Crystal & Symmetry & Case & Method & Result \\
\hline
FePtNi & P3m1 & (11-20)-plane biaxial strain: +1.6% & EAM (force field) & strain energy 4.772 meV/atom; mean in-plane stress σ$_∥$ (positive = tensile) 3.925 GPa \\
SnOS & P2$_1$3 & - & r2SCAN meta-GGA & computed VBM–CBM gap 0.55 eV \\